Simulation summary

* Ta3CdCaTl3O14 (R-3m, no. 166): r2SCAN+rVV10 density 8.84 g/cm³, cohesive energy 5.69 eV/atom
* actinium vanadium oxide (AcVO4) (Cmcm, no. 63), ISPIN = 1: r2SCAN density 5.83 g/cm³, cohesive energy 6.52 eV/atom
* Pt-Au-Al compound Pt2AuAl (P4/nmm, no. 129): r2SCAN density 16.65 g/cm³, cohesive energy 5.25 eV/atom, states at Fermi level 0.27 per eV per atom
* TaSbO4 (Pbcn): r2SCAN density 7.20 g/cm³, energy above competing phases 136 meV/atom, cohesive energy 5.93 eV/atom [experiment: TaSbO4 (stibiotantalite, Pna21): density 7.5 g/cm³ (single crystal, specific gravity)]
* GaSrSbO (Pnma, no. 62): r2SCAN+rVV10 density 4.97 g/cm³, energy above competing phases 61 meV/atom, cohesive energy 4.27 eV/atom
* CaSi4O9 (C2, no. 5): r2SCAN density 2.50 g/cm³, energy above competing phases 61 meV/atom, cohesive energy 6.36 eV/atom
* scandium rhodium germanide (ScRhGe) (P-62m, no. 189): r2SCAN density 7.44 g/cm³, energy above competing phases -64 meV/atom, cohesive energy 5.50 eV/atom, states at Fermi level 0.33 per eV per atom
* gallium fluoride (Ga3F8) (Cc, no. 9): r2SCAN density 4.44 g/cm³, energy above competing phases 16 meV/atom, cohesive energy 4.17 eV/atom
* scandium zirconium oxide (ScZr5O6) (P-62m, no. 189): r2SCAN density 6.45 g/cm³, cohesive energy 7.02 eV/atom, states at Fermi level 0.259 per eV per atom
* Ba3O14 (C2/m, no. 12): r2SCAN+rVV10 density 3.79 g/cm³, energy above competing phases 30 meV/atom, cohesive energy 3.89 eV/atom
* ThSb3N (P21/m): r2SCAN+rVV10 density 7.83 g/cm³, energy above competing phases 39 meV/atom, cohesive energy 4.76 eV/atom, states at Fermi level 0.13 per eV per atom
* GdFeO3-type barium zirconium sulfide: r2SCAN density 4.35 g/cm³, energy above competing phases -25 meV/atom, cohesive energy 5.44 eV/atom
* Al3Li4Sb2Te2I3 (I-4m2, no. 119): r2SCAN+rVV10 density 3.87 g/cm³, energy above competing phases 11 meV/atom, cohesive energy 3.21 eV/atom
* CrB-type zirconium cobalt: r2SCAN density 7.60 g/cm³, energy above competing phases 106 meV/atom, cohesive energy 5.42 eV/atom, states at Fermi level 0.69 per eV per atom [experiment: ZrCo (Pm-3m): density 7.7 g/cm³]
* V-Tc-Ru compound V4TcRu (Cmmm, no. 65): r2SCAN density 8.38 g/cm³, cohesive energy 5.60 eV/atom, states at Fermi level 0.593 per eV per atom
* Ni8O7 (P-3m1): r2SCAN density 6.95 g/cm³, energy above competing phases 61 meV/atom, cohesive energy 4.82 eV/atom